Simulation summary

isolated neutral B–Ar atom pair, head-on approach along the lowest potential curve found, at the stated c.m. energy by scalar-relativistic ωB97M-V (remark: not checked against measurements) => minimum interatomic separation R_min in a collision at 1 eV 1.975 angstrom, minimum interatomic separation R_min in a collision at 3 eV 1.581 angstrom, minimum interatomic separation R_min in a collision at 10 eV 1.241 angstrom, minimum interatomic separation R_min in a collision at 30 eV 0.993 angstrom, minimum interatomic separation R_min in a collision at 100 eV 0.732 angstrom, minimum interatomic separation R_min in a collision at 300 eV 0.4828 angstrom
isolated neutral Mo–Te atom pair, head-on approach along the lowest potential curve found, at the stated c.m. energy by scalar-relativistic ωB97M-V (remark: not checked against measurements) => minimum interatomic separation R_min in a collision at 1000 eV 0.707 angstrom, minimum interatomic separation R_min in a collision at 3000 eV 0.507 angstrom
an isolated pair of neutral Fe and Rb atoms, lowest electronic state found, head-on collision, by centre-of-mass energy by scalar-relativistic Hartree-Fock (remark: not checked against measurements) => minimum interatomic separation R_min in a collision at 3000 eV 0.400 angstrom
isolated neutral Ge–Hf atom pair, head-on approach along the lowest potential curve found, at the stated c.m. energy by scalar-relativistic ωB97M-V (remark: not checked against measurements; lacks spin-orbit coupling, which matters here) => minimum interatomic separation R_min in a collision at 1 eV 1.898 angstrom, minimum interatomic separation R_min in a collision at 3 eV 1.807 angstrom, minimum interatomic separation R_min in a collision at 10 eV 1.621 angstrom, minimum interatomic separation R_min in a collision at 30 eV 1.393 angstrom, minimum interatomic separation R_min in a collision at 100 eV 1.125 angstrom